Task: estimate the LAK + Boltzmann transport with a constant mean free path result for K3Au5In (Imma, No. 74) (geometry optimized at the r²SCAN level, axis convention a < c < b) (remark: the same calculation in r2SCAN missed its lab check).
Answer: 295 K ordinary Hall coeff. (low field, B along a, − for electrons, + for holes) -11.4 ×10⁻¹⁰ m³/C, low-field ordinary Hall constant at 295 K for a field applied along the b direction (positive if hole-like) -14.7 ×10⁻¹⁰ m³/C, 295 K low-field ordinary Hall coefficient (B along c, electrons negative, holes positive) -1.77 ×10⁻¹⁰ m³/C and ordinary Hall coefficient R_0 in the weak-field limit at 295 K, averaged over directions (negative for electron-like carriers) -9.30 ×10⁻¹⁰ m³/C

Task: estimate the LAK result for monoclinic cobalt monogermanide (C2/m, No. 12) (crystal structure from r²SCAN, cell edges b, c, a in order of increasing length).
Answer: resistivity scaling figure of merit ρλ (constant-λ approximation, from orientation-averaged σ) 12.1 ×10⁻¹⁶ Ω m²

Task: estimate the rev-vdW-DF2 result for a bilayer of α-In2Se3-type In2S3 (fourfold side down) on α-In2Se3-type In2S3 (fourfold side up) midway between AcBbA BcCaB and AcBbA CaAbC stacking (site letters run upward, cations lowercase and anions uppercase, external field D/ε0 measured along the upward surface normal, nuclei fixed) (remark: not checked against measurements).
Answer: energy relative to AcBbA BcCaB stacking at 2 V/nm 20.21 meV per unit cell

Task: estimate the HSE06 on r2SCAN geometries result for an O atom (neighbours Ga at 1.79 Å (which has 3 O), Ga at 1.90 Å (5 O), Ga at 2.21 Å (5 O); 2.64 Å from the defect) at an O vacancy holding one H (charge 0; as H on metal; the missing O was bonded to 3 Ga; nearest metals Ga at 1.1 Å, Ga at 1.8 Å, Ga at 3.0 Å, Ga at 3.5 Å and Ga at 3.7 Å) in Ga2O3 in the amorphous phase (remark: a learned potential made the glass; this form is never the stable one in HSE06).
Answer: integrated s spin density within the atom's PAW sphere 0.004 electrons and p-orbital spin population in the atom's PAW sphere 0.084 electrons

Q: What does transition-state theory on r2SCAN+rVV10 give for the etch step *HfCl2 + *O + HF(g) + HF(g) → *HfCl2-F + *O-H + HF(g) (HF splitting its H-F bond over HfCl2 and O, with a second HF as the proton's relay) on chlorinated monoclinic HfO2(-111) (2.3 terminal + 6.9 bridging Cl nm⁻²) (at a site where one Hf atom starts bonded to O at 1.98, O at 2.03, O at 2.06, O at 2.17, O at 2.31, Cl at 2.42, Cl at 2.73 Å, 1.31 nm² cell) (remark: not checked against measurements; a higher saddle may lie on the way; includes the strain of a crowded layer)?
A: The log10 of the rate constant (s⁻¹) from the adsorbed state at 25 °C is -8.9, the log10 of the rate constant (s⁻¹) from the adsorbed state at 250 °C is -0.7 and the log10 of the rate constant (s⁻¹) from the adsorbed state at 600 °C is 3.6.

Task: estimate the PBE0-D3(BJ)//ωB97X-D3(BJ) result for the gas-phase dissociative ionization e⁻ + SnMe3(SiCl3) → SnMe3 + SiCl3⁺ + 2 e⁻ (remark: not checked against measurements).
Answer: thermochemical onset at 0 K 10.91 eV

Task: estimate the HSE06-D3(BJ)//r2SCAN+rVV10 result for the reaction O-SiMe3* + Al2Me6 → O-Al2Me5* + SiMe4 (inhibitor's displacement; following O-H* + SiMe3(NMe2) → O-SiMe3* + HNMe2; the grafted Si is bonded to one O of the surface) on hydroxylated (101) surface of α-cristobalite SiO2, 4.9 OH nm⁻², all single silanols (1.63 nm² supercell) (remark: not checked against measurements; a higher saddle may lie on the way).
Answer: E_a (relative to the adsorbed state) 2.25 eV, transition-state energy relative to the separated reactants 1.37 eV, E_a,rev (from adsorbed products) 2.37 eV and energetic span δE, max(E_j − E_i) with state j after state i, desorption included 2.25 eV

Q: What does HISS give for an O vacancy near the interface of amorphous HfO2 on amorphous InGaZnO4 (0.5 Å into the amorphous InGaZnO4 from interface 2, total charge 0, reaction: the O vacancy + H2 → 2 H on its cations) (remark: one path at one site in one model; the H2 is bound to the site; the reactants have a lower arrangement; not checked against measurements)?
A: The initial-state energy, E_IS, with the lone neutral site and H2 in the gas phase as the energy zero is 1.26 eV.

Task: estimate the r2SCAN ΔSCF on r2SCAN+rVV10 geometries result for a Ta atom (bonded to 5 F, and to 2 Ru and Al of the surface) of intact adsorbed TaF5 on clean RuAl(110) (areal coverage of 1.00 per square nanometer) (remark: not checked against measurements; less sure for a transition metal in a compound).
Answer: XPS chemical shift of Ta 4f7/2 vs. Ta bonded to 5 F in TaF5(g) (adsorbate-free surface work function added) -5.81 eV, initial-state contribution to ΔCEBE(Ta 4f7/2) w.r.t. Ta bonded to 5 F in an isolated TaF5 molecule, with the work function φ of the adsorbate-free slab added -1.67 eV and core-hole relaxation component of the tantalum 4f7/2 binding energy shift relative to Ta bonded to 5 F in an isolated TaF5 molecule, vacuum-aligned by adding the work function of the adsorbate-free slab -4.14 eV

Task: estimate the r2SCAN result for an O atom (bonded to 3 In; 3.50 Å from the defect) at an O vacancy holding two H (charge +2; as one H on metal and a hydroxyl; the missing O was bonded to 3 In; nearest metals In at 2.1 Å, In at 2.1 Å, In at 2.3 Å, In at 3.4 Å and In at 3.6 Å) in amorphous In-Zn oxide (In:Zn = 5:1) (remark: such values missed their lab check; a learned potential made the glass; includes a lasting rearrangement of the glass).
Answer: ¹⁷O quadrupolar coupling constant C_Q 4.59 MHz and quadrupolar asymmetry 0.63

Q: What does rev-vdW-DF2 give for the band of the Al-O stretch of OH bonded to two Al (mixed with the motion of the slab's own bonds; one mode per cell) at the reacting site after the step O-H* + SiMe2(NMe2)2 → O-SiMe2(NMe2)* + HNMe2 on OH-terminated α-Al2O3(0001) with 15.3 bridging OH nm⁻² (1.4 nm² surface cell) (remark: such values missed their lab check in r2SCAN+rVV10; the product may have lower forms; less sure, as it couples to atoms that were held)?
A: The harmonic wavenumber is 644 cm⁻¹.

Q: What does B2GP-PLYP-D3(BJ)//ωB97X-D3(BJ) give for gaseous LiH (name: lithium hydride) (remark: not checked against measurements; more diffuse functions might bind the anion more)?
A: The VDE of the anion is 0.31 eV.

Task: estimate the r2SCAN+rVV10//rev-vdW-DF2 result for the reaction cyclo[CH2CHCHCHCHCH]* → C6H6* + H* on Si-terminated Mo5Si3(110) (remark: not checked against measurements).
Answer: reaction energy relative to isolated adsorbed species, without coadsorbate interactions -0.12 eV

Task: estimate the r2SCAN+rVV10 result for ZrO2:Yb (Pca2₁, 12.5% cation-site substitution, 3.12% of O sites vacant for charge balance) (no applied stress, one quasirandom Zr28Yb4O62 supercell, single-domain homogeneous reversal by way of the T phase (P4_2/nmc)) (remark: not checked against measurements; the path passes a structure below both polar states).
Answer: switching barrier E_b 8.2 meV per formula unit

Task: estimate the TASK on r2SCAN+rVV10 geometries result for a polar Pca2_1 ZrO2(001) slab between the Mo faces of two MoN(0001) electrodes shorted together (single-domain slab with 8 cation planes, MoN in the NiAs structure strained to fit it, atomically abrupt interfaces, polarization measured from the cubic fluorite structure) (remark: not checked against measurements; the electrode is strained by up to 7.6%).
Answer: internal electric field along the film normal (positive along the polarization) 4.3 MV/cm

Q: What does LAK on r2SCAN geometries give for an O atom (bonded to 1 In and 2 Ga at 1.83 to 2.32 Å) in a-In–Ga–Zn–O with cation ratio In:Ga:Zn = 2:2:1 (no defects, quench #1) (remark: such values missed their lab check; a learned potential made the glass)?
A: The ¹⁷O quadrupolar coupling constant C_Q is 4.74 MHz.

Task: estimate the ωB97M-V//ωB97X-D3(BJ) result for the SnH(NH3) + H⁺ + 2e⁻ channel in the electron ionization of gas-phase SnH2(NH3) (remark: not checked against measurements).
Answer: thermochemical onset at 0 K 16.22 eV

Task: estimate the r2SCAN result for an O atom (bonded to 2 In and 1 Zn; 2.50 Å from the defect) at an O vacancy holding one H (charge +1; as H on metal; the missing O was bonded to 2 In and 2 Ga; nearest metals Ga at 1.9 Å, In at 2.2 Å, Ga at 2.6 Å, In at 2.8 Å and In at 3.5 Å) in amorphous InGaZnO4 quenched at 270 K/ps (remark: not checked against measurements; a learned potential made the glass; without the cell's charged background, about 0.2 eV higher per unit of positive charge; with the core hole its sign may differ).
Answer: initial-state contribution to the O 1s binding energy shift from the average over O atoms in the defect-free film -0.09 eV and initial-state oxygen 1s core-electron binding energy minus that of the same atom without the defect 0.23 eV

Q: What does r2SCAN give for B at an interstitial site (B_i) in 4H-silicon carbide (4H polytype, charge +3, C3v symmetry, local vibrational mode: the highest of 2, in a phonon gap) (remark: its lab check passed, but had no case like this)?
A: The harmonic wavenumber is 658 cm⁻¹ and the harmonic vibrational frequency with the defect's ¹¹B replaced by ¹⁰B is 665 cm⁻¹.

Q: What does ωB97M-V//ωB97X-D3(BJ) give for gaseous TeOF4 (name: tetrafluorooxotellurium)?
A: The adiabatic EA is 3.81 eV.

Q: What does HSE06 give for Sb on Sn's site in free-standing monolayer 1T-SnS2 (remark: such values missed their lab check)?
A: The E(+/0) - E_VBM is 1.45 eV, the E_CBM - E(+/0) is 1.08 eV, the (+1/0) transition level referenced to vacuum is -5.99 eV, the E(0/-) - E_VBM is 2.00 eV, the E_CBM - E(0/-) is 0.52 eV and the (0/-1) transition level referenced to vacuum is -5.44 eV.

Task: estimate the RPBE result for the Σ43 (761)[-111] symmetric tilt grain boundary in bcc Mo (remark: not checked against measurements).
Answer: work of separation, W_sep 4.01 J/m²

Task: estimate the ωB97M-V//ωB97X-D3(BJ) result for gaseous AsHMe (name: hydrido(methyl)arsenic).
Answer: As-centred 4p character of the orbital holding the additional electron in the structurally relaxed anion 95 % and RMS radius of the excess-electron orbital in the relaxed anion 1.8 Å

Task: estimate the transition-state theory on rev-vdW-DF2//r2SCAN+rVV10 (no better than guessing on published processes) result for the initial uptake of bis(tert-butylimido)bis(dimethylamido)molybdenum after the inhibitor pyridine (100 Pa; a layer with a one-molecule gap in each cell wherever it stays) on bare TiN(100) versus amorphous Al2O3 with 7.2 OH per nm² (precursor at 10 Pa) (remark: this method missed its lab check on sticking probabilities; first steps on ideal surfaces, not a film's selectivity; one patch of a glass that a learned potential made; the limits are for a further step that takes 1 s or no time; the slab has a lower form; this approach missed its lab check on selectivity; uptake on TiN(100) is rough).
Answer: lower limit of log10(uptake rate on TiN(100) / uptake rate on Al2O3) at 150 °C -31.2, lower limit of log10(uptake rate on TiN(100) / uptake rate on Al2O3) at 250 °C -29.5, lower limit of log10(uptake rate on TiN(100) / uptake rate on Al2O3) at 350 °C -26.9, upper bound on log10(r_TiN(100)/r_Al2O3) at 150 °C -21.1, upper bound on log10(r_TiN(100)/r_Al2O3) at 250 °C -17.7 and upper bound on log10(r_TiN(100)/r_Al2O3) at 350 °C -15.2

Q: What does B2GP-PLYP-D3(BJ)//ωB97X-D3(BJ) give for the electron-induced dipolar dissociation of gaseous IrF3Cl into F⁻ and IrF2Cl⁺ (remark: not checked against measurements; a ground state's spin is unsure)?
A: The thermochemical onset at 0 K is 10.39 eV.

Q: What does r2SCAN + defect scattering theory give for Zn on a lattice site (Zn_Ir) in iridium (Fm-3m, No. 225)?
A: The Δρ_0/c in the dilute limit is 3.93 μΩ cm per at.%.

Task: estimate the optB88-vdW//rev-vdW-DF2 result for decomposition of adsorbed Rh(CH2CHCH2)2(CH2CHCH) to adsorbed Rh(CH2CHCH2)2 and adsorbed CH2CHCH on Al/Rh-terminated RhAl(110) (remark: this method puts whole depositions too far uphill).
Answer: reaction energy relative to isolated adsorbed species, without coadsorbate interactions -0.20 eV

Q: What does HSE06 give for holes self-trapped as a peroxide in the +2 charge state in amorphous indium gallium oxide (In:Ga atomic ratio 2:1) (within a few Å of an O atom contributing to the VBM, initially threefold coordinated by In (2.02, 2.07, 2.14 Å), electron chemical potential at the CBM, perfect film as reference) (remark: a learned potential made the glass; not checked against measurements, and a related check on crystals missed; one site in one model)?
A: The E_f (q = +2) is 2.81 eV.

Q: What does HSE06 ΔSCF give for a Si atom (bonded to 4 O at 1.60 to 1.65 Å; 4.8 Å from the defect's centre; 3.0 Å into the amorphous SiO2 from the interface) at interstitial H (charge +1; 4.8 Å into the amorphous SiO2 from the interface) in a stack of SiO2/Si0.5Ge0.5(001) strained to Si (remark: atoms' shifts narrowly missed their lab check; one small model of the interface; the alloy is an ordered stand-in; the frozen core made Si's shifts 12% too large in test molecules)?
A: The Si 2p core-level shift relative to the same atom in the defect-free structure is 0.69 eV.

Task: estimate the ωB97M(2)//PBE0-D3(BJ) result for the gas-phase reaction Al(NEtMe)3 + HF → AlF(NEtMe)2 + HNEtMe (remark: not checked against measurements).
Answer: reaction enthalpy change, ΔH_rxn (298 K) -107.6 kJ/mol

Q: What does ωB97X-D3(BJ) give for gaseous IrO(OH)2 (name: dihydroxooxoiridium)?
A: The zero-point energy is 0.858 eV, the min. harmonic vib. freq. is 198 cm⁻¹ and the max. harmonic vib. freq. is 3788 cm⁻¹.

Q: What does RPBE//rev-vdW-DF2 give for the reaction Ru(hfac)* + O* → Ru(CF3C(O)CC(CF3)O)* + OH* on Ru(0001) (hfac: hexafluoroacetylacetonate) (remark: this method puts whole depositions too far uphill)?
A: The reaction energy relative to isolated adsorbed species, without coadsorbate interactions is 0.38 eV.